With HSE06, we obtain for Sc3CNS [No. 164] a calculated band gap of 0.00 eV.